formula & space group & case & method & remark & ionization energy [eV] \\
\hline
Al2GaAs3 & P3m1 & (11-20) surface, 6.0 Å thick layer & SCAN & - & 5.46 \\
InGaSeTe & R3m & sheet, 1 layer & DFT-PBEsol & doubtful & 5.84 \\
Mg2Cd2HgTeSe4 & C2 & (100) surface, 9.7 Å film & DFT-PBEsol & - & 5.86 \\
Al3NAs2 & I-4m2 & (100) surface, 7.5 Å thick layer & revTPSS & - & 4.74 \\
Mo3WTe8 & - & freestanding sheet & DFT (LDA) & - & 5.11 \\
MgZnO2 & - & (110)-oriented film, t_film ≈ 8 Å, surface ∥ parent {100}_cubic, outermost Zn → Sn & DFT-PBE & - & 4.48 \\
MgTe & Fm-3m & (001) surface, 9.0 Å film & HSEsol & - & 5.52 \\
Ti2N2ClBr & Pmm2 & freestanding sheet, 2L & PBE+D3(BJ) & doubtful & 5.74 \\